formula	symmetry	functional	calculated bandgap [eV]
CsCuCl2F	I4/mmm	r2SCAN+U+rVV10	0.70
Hg3GeS2F6	P-3m1	HSE06	4.21
MnSc2O4	Fd-3m	HSE06	4.61
ordered TlYTe1.5S0.5	P3m1	r2SCAN+rVV10	1.03
Rb3SbS3	P2_13	r2SCAN+rVV10	3.01
BaCoN	Pnma	HSE06	0.90
BaSrMnTe3	Pnma	HSE06	2.11
LiPbAuSe2	P2/c	HSE06	0.93